DFT results

Zr2Si (I4/mcm), (101) surface by PBEsol → surface formation energy 2.20 J/m²
Ce3FeC3 (Cmcm), (112) surface by r2SCAN → surface formation energy 1.25 J/m²
1T-PdTe₂ by r2SCAN → calculated density 7.99 g/cc, energy above the convex hull of competing phases -54 meV atom⁻¹, cohesive energy (E_coh) 3.21 eV atom⁻¹, total density of states (TDOS) at EF 0.47 per eV per atom [experiment: density 8.29 g/cm³ (CdI2 type, polycrystal)]
RbCaSb (P4/nmm, tetragonal) by r2SCAN → E_f -1.00 eV atom⁻¹
DyMg₃ (Fm-3m, cubic) by r2SCAN (remark: 4f moments left out) → magnetization M 0.00 μ_B/atom
Ti₈Si (C2/m, monoclinic), (310) face by PBEsol → work function 4.07 eV
10H-ZnS, (11-20) face by r2SCAN (remark: on (11−20), next to S and Zn) → H₂ dissociation barrier relative to the adsorbed molecule at the r2SCAN level 1.13 eV, H₂ dissociation barrier starting from the gas-phase molecule at the r2SCAN level 1.066 eV, r2SCAN dissociative adsorption energy of H₂ (adjacent fragments) 0.84 eV, H₂ dissociation TS energy (r2SCAN) 1.07 eV
YAuTe2 (P-421m), (102) surface by r2SCAN → surface formation energy 0.37 J/m²
Ba₁₅YbO₄F₂₄ (Cm, monoclinic) by PBE0 → magnetization M 0.00 μ_B/atom
CaZn₇Ga₁₆Ge₈N₃₂ (I-42m, tetragonal) by r2SCANh → magnetization M 0.00 μ_B/atom
ZnAl₂S₄ (I-4, tetragonal) by DD-RSH-CAM with spin-orbit coupling → calculated band gap 5.01 eV [experiment: ZnAl2S4 (spinel, Fd-3m): band gap 3.42 eV]
LiMgAlSe₃ (Cm, monoclinic) by r2SCAN → calculated smallest direct gap 2.78 eV
CaRhBi (Pnma, orthorhombic), (100) face by r2SCAN+rVV10 → surface formation energy 0.99 J/m²
IrCuAl₂ (P4/mmm, tetragonal) by r2SCAN+rVV10 → E_f -0.62 eV atom⁻¹
Y₂InGe₂ (Cmmm, orthorhombic) by r2SCAN → volume 23.4 Å³/atom
CuTaS₃ (Pnma, orthorhombic) by r2SCAN+rVV10 → E_f -0.92 eV atom⁻¹
BiCu₁₆P₁₅N₃₂ (I-4, tetragonal) by r2SCANh → magnetization M 0.00 μ_B/atom
Cr₅Se₈ (C2/m, monoclinic) by r2SCAN+rVV10 → volume 20.1 Å³/atom
Fe2WO6 (Pbcn), neutral O vacancy by r2SCAN → change in net spin moment caused by a single vacancy 0.25 μB
CaNi₃ (P6₃/mmc, hexagonal) by r2SCAN → calculated density 5.44 g/cc, energy above the convex hull of competing phases 79 meV atom⁻¹, cohesive energy (E_coh) 4.04 eV atom⁻¹, total density of states (TDOS) at EF 0.80 per eV per atom
BaCa26O27 (Fm-3m) by r2SCAN0 → magnetization M 0.00 μ_B/atom
NiIr₃ (I4/mmm, tetragonal) by r2SCAN → bulk modulus 330 GPa
Hf2ZrGe2 (P4/mbm), (211) surface by the study of adsorption in HSE06 (starting from r2SCAN's structures) → HSE06-calculated hydrogen adsorption energy ΔE_H -1.36 eV, OH adsorption energy (HSE06) -2.35 eV, ΔE_ads(H) − ΔE_ads(OH) (HSE06) 0.99 eV
SrMg₂N₂ (P-3m1, trigonal) by HSE06 → calculated band gap 2.96 eV